Computed values

Task: estimate the DD-RSH-CAM result for a B-on-Al substitution (B_Al) in YAG (YAG) (on the 24d site with 4 O neighbours at a mean 1.77 Å) (remark: this charge state isn't settled).
Answer: displacement of the B atom from the lattice site (charge +1) 0.59 Å